Formula; Symmetry; Case; Functional; Remark; Result; measured
orthorhombic MoV2C2; Cmc2_1; at the lattice parameters of V2CrC2; PBEsol; -; "reflectance at 589 nm 51.98 %; refractive index at 589 nm 3.156; extinction coefficient at 589 nm 3.003; refractive index at 193 nm 2.334; extinction coefficient at 193 nm 2.127"; -
tetragonal Ga3ZnIr4; P4/mmm; -; r2SCAN; -; "reflectance at 589 nm 48.40 %; refractive index at 589 nm 2.941; extinction coefficient at 589 nm 2.696; refractive index at 193 nm 2.623; extinction coefficient at 193 nm 1.529"; -
cubic TiS2; Fd-3m; -; r2SCAN; -; "reflectance at 589 nm 44.25 %; refractive index at 589 nm 2.486; extinction coefficient at 589 nm 2.384; refractive index at 193 nm 0.971; extinction coefficient at 193 nm 1.779"; TiS2 (P-3m1): refractive index 3.79 (at 589 nm, only one index listed)
AgSn; Cmmm; -; MS1; -; "reflectance at 589 nm 79.28 %; refractive index at 589 nm 1.398; refractive index at 193 nm 0.698; extinction coefficient at 193 nm 1.686"; -
AgCu3; P4/nmm; -; r2SCAN; -; "reflectance at 589 nm 74.78 %; refractive index at 589 nm 0.992; extinction coefficient at 589 nm 3.430; extinction coefficient at 193 nm 1.534"; -
cubic perovskite barium bismuthate; -; pressure: 6 GPa; LAK; -; "reflectance at 589 nm 0.233 %; refractive index at 589 nm 1.023; extinction coefficient at 589 nm 0.095; refractive index at 193 nm 2.334; extinction coefficient at 193 nm 0.725"; -
orthorhombic CZGSe; Pmn2_1; at the lattice parameters of Cu2ZnSiSe4; PBEsol; -; "reflectance at 589 nm 31.80 %; refractive index at 589 nm 3.350; extinction coefficient at 589 nm 0.853; refractive index at 193 nm 1.981; extinction coefficient at 193 nm 2.250"; -
orthorhombic nickel monosilicide; Pmmn; +3.38% shear deformation between [001] and [010]; optPBE-vdW; -; "reflectance at 589 nm 55.48 %; refractive index at 589 nm 3.338; extinction coefficient at 589 nm 3.342; refractive index at 193 nm 1.517; extinction coefficient at 193 nm 2.703"; NiSi (Pnma): refractive index 2.599 (at 619.9 nm, polycrystalline film)
orthorhombic GaCu2AgS4; Pmn2_1; uniaxial [001] strain of -3%, laterally clamped; r2SCAN; -; "reflectance at 589 nm 3.356 %; refractive index at 589 nm 1.184; extinction coefficient at 589 nm 0.361; refractive index at 193 nm 2.239; extinction coefficient at 193 nm 1.424"; -
cubic LiPd2Sc; Fm-3m; at the lattice parameters of ScPd2Pb; r2SCAN; -; "reflectance at 589 nm 46.38 %; refractive index at 589 nm 2.155; extinction coefficient at 589 nm 2.474; refractive index at 193 nm 0.590; extinction coefficient at 193 nm 1.731"; -
monoclinic Hg4Se3S; Cm; -; r2SCAN+D3(BJ); doubtful: the cells may differ in a second way, such as a distortion that only some of them made, so their differences needn't come from the stated change; reflectance at 589 nm 30.12 %; -
monoclinic Al3BNP3; Cm; under biaxial strain of +2% in the (010) plane; PBEsol; -; "reflectance at 589 nm 32.81 %; refractive index at 589 nm 3.652; extinction coefficient at 589 nm 0.317; refractive index at 193 nm 1.671; extinction coefficient at 193 nm 2.684"; -
Au3BiSe4; I-42m; -; r2SCAN; -; "reflectance at 589 nm 43.88 %; refractive index at 589 nm 2.602; extinction coefficient at 589 nm 2.361; refractive index at 193 nm 1.929; extinction coefficient at 193 nm 1.520"; -
tetragonal PdCo2CrN; P4/mmm; uniaxial [001] strain of +2.4%, laterally clamped; PBEsol; -; "reflectance at 589 nm 59.57 %; refractive index at 589 nm 2.975; extinction coefficient at 589 nm 3.692; refractive index at 193 nm 1.268; extinction coefficient at 193 nm 2.197"; -
tetragonal Al4Co5Ru; P4/mmm; pressure: 5 GPa; PBEsol; -; "reflectance at 589 nm 58.79 %; refractive index at 193 nm 1.952; extinction coefficient at 193 nm 1.955"; -
Pd7PbSb2; Fmmm; on the lattice of Pd7PbAs2; PBEsol; -; "reflectance at 589 nm 63.33 %; refractive index at 589 nm 2.012; extinction coefficient at 589 nm 3.588; refractive index at 193 nm 1.571; extinction coefficient at 193 nm 1.627"; -
ZrCu2Sn; P63/mmc; -; LDA; -; "reflectance at 589 nm 56.65 %; refractive index at 589 nm 4.643; extinction coefficient at 589 nm 3.317; refractive index at 193 nm 1.376; extinction coefficient at 193 nm 2.445"; -
cubic AlCu4; P2_13; under biaxial strain of +2% in the (001) plane; PBEsol; -; "reflectance at 589 nm 66.44 %; refractive index at 589 nm 2.407; extinction coefficient at 589 nm 4.133; refractive index at 193 nm 1.148; extinction coefficient at 193 nm 1.738"; -
B2 cadmium telluride; -; -; LDA; -; "reflectance at 589 nm 60.14 %; refractive index at 589 nm 2.239; extinction coefficient at 589 nm 3.461; refractive index at 193 nm 0.849; extinction coefficient at 193 nm 2.079"; CdTe (F-43m): refractive index 2.75 (at 1400 nm)
monoclinic Mo7W5; P2/m; -; LDA; -; "reflectance at 589 nm 59.80 %; extinction coefficient at 589 nm 3.844; refractive index at 193 nm 0.860; extinction coefficient at 193 nm 3.226"; -
tetragonal AlSnAu2Y; P4/nmm; at the lattice parameters of YAu2GaAl; PBEsol; -; "reflectance at 589 nm 49.71 %; refractive index at 589 nm 3.135; extinction coefficient at 589 nm 2.800; refractive index at 193 nm 1.146; extinction coefficient at 193 nm 1.967"; -
monoclinic Rb2GeBr3Cl2I; Cm; Cm site ordering, fraction of unlike pairs = 50%; HSE06; -; "reflectance at 589 nm 13.95 %; refractive index at 589 nm 2.181; extinction coefficient at 589 nm 0.139; refractive index at 193 nm 2.598; extinction coefficient at 193 nm 0.833"; -
tetragonal Fe2MnNb3; P4/mmm; -; r2SCAN; -; "reflectance at 589 nm 58.57 %; refractive index at 193 nm 0.875"; -
tetragonal CoIrLu2; P4/mmm; pressure: 2.5 GPa; PBEsol; -; "reflectance at 589 nm 48.96 %; refractive index at 589 nm 2.373; extinction coefficient at 589 nm 2.687; refractive index at 193 nm 1.815; extinction coefficient at 193 nm 2.401"; -
orthorhombic GaCaNO; Pca2_1; -; AK13; doubtful; "reflectance at 589 nm 10.65 %; extinction coefficient at 589 nm 0.000"; -
orthorhombic Pd5Ni5Ta2; Pmmm; -; PBEsol; -; "reflectance at 589 nm 60.25 %; refractive index at 589 nm 3.913; extinction coefficient at 589 nm 3.903; refractive index at 193 nm 1.120; extinction coefficient at 193 nm 2.123"; -
tetragonal InRu2Ti2; P4/mbm; at the lattice parameters of Ti2Ni2In; r2SCAN; -; "reflectance at 589 nm 63.22 %; extinction coefficient at 589 nm 4.140; refractive index at 193 nm 1.072"; -
cubic V6GePb; Pm-3; pressure: 6 GPa; r2SCAN+rVV10; -; "reflectance at 589 nm 59.99 %; refractive index at 589 nm 3.356; extinction coefficient at 589 nm 3.817; refractive index at 193 nm 1.933; extinction coefficient at 193 nm 2.052"; -
AuAgNi6In4; P3m1; -; PBEsol; -; "reflectance at 589 nm 49.61 %; refractive index at 589 nm 2.330; extinction coefficient at 589 nm 2.722; refractive index at 193 nm 1.298; extinction coefficient at 193 nm 2.087"; -
trigonal Si2S3; P-31m; -; r2SCAN+rVV10; -; "reflectance at 589 nm 26.80 %; refractive index at 589 nm 3.111; extinction coefficient at 589 nm 0.314; refractive index at 193 nm 2.640; extinction coefficient at 193 nm 2.211"; -
cubic Ga3AlAu4Zr4; P-43m; -; PBEsol; -; "reflectance at 589 nm 53.82 %; refractive index at 589 nm 5.180; extinction coefficient at 589 nm 2.584; extinction coefficient at 193 nm 2.070"; -
rhombohedral GeCl3; R-3; pressure: 4 GPa; PBEsol0; doubtful: the result may owe much to the strain of another method's geometry; "reflectance at 589 nm 9.192 %; refractive index at 589 nm 1.870; refractive index at 193 nm 2.235; extinction coefficient at 193 nm 0.290"; -